Calculated properties

Task: estimate the PET-OMat-S+D3(BJ) (machine-learned potential) result for Al$_3$GaIn$_4$S$_2$Se$_6$ [P3m1] (remark: doubtful: the cell and its end members may not have kept one structure).
Answer: ΔH$_{mix}$ relative to In$_2$Ga$_2$SSe$_3$ (P3m1) and In$_2$Al$_2$SSe$_3$ (P3m1) -5.033 meV per atom